Computed values

aluminum nitride (AlN), V_N-Ca_Al complex, in the q = +2 charge state by r²SCAN (remark: such values missed their lab check, which had only other elements) => initial-state Al 2p core-level binding-energy shift relative to the perfect crystal, averaged over 2 atoms 2.8 Å from the defect center 1.74 eV, initial-state Al 2p core-level binding energy shift relative to the pristine crystal for an atom 2.9 Å from the defect center 1.39 eV, initial-state Al 2p core-level binding-energy shift relative to the perfect crystal, averaged over 2 atoms 3.3 Å from the defect center 0.47 eV
rhombohedral LaAlO3 [R-3c], N on O's site next to interstitial H, charge 0 by r²SCAN (remark: such values missed their lab check, which had only other elements) => initial-state Al 2p core-level binding-energy shift relative to the perfect crystal, averaged over 2 atoms 2.0 Å from the defect center -0.11 eV, initial-state La 3d core-level binding-energy shift relative to the perfect crystal, averaged over 2 atoms 2.6 Å from the defect center -0.01 eV, initial-state La 3d core-level binding-energy shift relative to the perfect crystal, averaged over 2 atoms 2.9 Å from the defect center -0.10 eV, initial-state La 3d core-level binding energy shift relative to the pristine crystal for an atom 4.8 Å from the defect center -0.08 eV
alpha-alumina [R-3c], N_O-Ga_Al complex, in the q = +3 charge state by r²SCAN (remark: such values missed their lab check, which had only other elements) => aluminum 2p initial-state core-level shift (CLS) in binding energy with respect to the pristine crystal, for the one atom with the lower value among 2 inequivalent types 2.1 Å from the center of the defect 1.24 eV, initial-state Al 2p core-level binding energy shift relative to the pristine crystal for an atom 2.1 Å from the defect center (higher value of 2 inequivalent site types at that distance) 1.52 eV, initial-state Al 2p core-level binding energy shift relative to the pristine crystal for an atom 2.5 Å from the defect center 1.62 eV, initial-state Al 2p core-level binding energy shift relative to the pristine crystal for an atom 3.8 Å from the defect center 1.49 eV